Within PBE+D3(BJ), antimony replacing tin (site 3 of 3) in monoclinic Sn₃PtSe₈ (P2/m) (substituted fraction x = 1/6) is found to have a substitution energy of 0.72 eV.